| Crystal | Space group | System | Method | Remark | Mean electron effective mass [m_e] |
|---|---|---|---|---|---|
| Sc2InN3 | Immm | - | r²SCAN | - | 0.45 |
| half-Heusler ZrCoBi | - | +1.5% biaxial strain in the (110) plane | LDA | doubtful | 1.69 |